Calculated properties

[HSE06] Al3CuP2Se2 in P-4m2, No. 115, Cu(2p3/2) photoemission peak: binding energy E_B (E_VBM = 0) = 929.48 eV
[HSE06] strontium zinc oxide in Pnma, No. 62, O(1s) photoemission peak: binding energy E_B (E_VBM = 0) = 526.67 eV